We ran r2SCAN on BeZnGeSiAs4 (space group I-4) and found that its volume is 21 Å³/atom.
When K₃ClBr₂ (space group P3̄m1) (1 GPa) is calculated with r2SCAN, the volume is 33 Å³/atom.
When Si4Ge2SnC (space group Cm) is calculated with LDA, the volume is 19 Å³/atom.
When Y₂CdCu (space group P4/mmm) is calculated with LDA, the volume is 22 Å³/atom.